| compound | space group | method | bandwidth of hyperbolic dispersion [eV] | ⟨ε2^inter⟩ (800–2500 nm) |
|---|---|---|---|---|
| tetragonal Ba₄AgZn | P4/mmm, tetragonal | r2SCAN+rVV10 | 0.00 | 24 |
| orthorhombic Sr₆ZnIn₅ | Cmmm, orthorhombic | DFT (r2SCAN) | 0.00 | 18 |
| rhombohedral Mg₄Au₂Zn | R-3m, rhombohedral | DFT (r2SCAN) | 0.00 | 46 |
| hexagonal MgNb₃S₆ | P6₃22, hexagonal | DFT (r2SCAN) | 0.16 | 0.18 |
| ScHfNi2Sb2 | I-42d | DFT (r2SCAN) | 0.00 | 1.6 |
| tetragonal Ca₅Pt₂Au | I4/mcm, tetragonal | DFT (r2SCAN) | 0.00 | 29 |
| tetragonal Ca₂Ni₄AlGe₃ | P-4m2, tetragonal | DFT (r2SCAN) | 0.00 | 36 |
| tetragonal WRh₅Zn₄ | P4/mmm, tetragonal | DFT (r2SCAN) | 0.00 | 31 |
| SrMgIn11 | C2/m | DFT (r2SCAN) | 0.00 | 91 |
| tetragonal Ta₂Nb₅Au | I4/mmm, tetragonal | DFT (r2SCAN) | 0.00 | 67 |
| tetragonal LaNi₃Ga₄ | P4/mmm, tetragonal | DFT (r2SCAN) | 0.00 | 36 |
| hexagonal DyPt₄In₄ | P6₃/mmc, hexagonal | DFT (r2SCAN) | 0.00 | 28 |